DFT-r2SCAN gives iridium (space group Fm3̄m, no. 225) (in shear on (001) along [100], other stresses relaxed) (remark: past the first instability in r2SCAN) a d(Ir–Ir) (most elongated Ir–Ir bond, shear strain γ = 12.2%) of 2.932 angstrom, a d(Ir–Ir) (most elongated Ir–Ir bond, shear strain γ = 14%) of 2.972 angstrom, a d(Ir–Ir) (most elongated Ir–Ir bond, shear strain γ = 15.8%) of 3.015 angstrom and a d(Ir–Ir) (most elongated Ir–Ir bond, shear strain γ = 17.5%) of 3.060 angstrom.